Computed values

## ScAlN2 (space group P4/mmm, no. 123)
r²SCAN results
E_mix (ref. ScN and AlN, both Fm-3m): 221.6 meV atom⁻¹